DFT results

Si (Fd3̄m), B replacing Si at a full screw dislocation, Burgers vector 1/2⟨110⟩, line along ⟨110⟩, core structure: glide set, reconstructed with a double period, one defect per 15.4 Å of line | DFT-r2SCAN (remark: this method missed its lab check) | binding energy to the dislocation (positive if they attract, charge -1) 0.07 eV